Computed values

reaction HCOOH* → HCO* + OH* on Ru(10-15) precovered with 1.2 dmbd per nm², 1.69 nm² cell, dmbd: 2,3-dimethylbutadiene / optB88-vdW//rev-vdW-DF2 (remark: the same calculation in rev-vdW-DF2 missed its lab check on clean surfaces' barriers; the clean surface's cell may differ in width) / energy of the transition state less that on the clean surface, both relative to the gas: -0.08 eV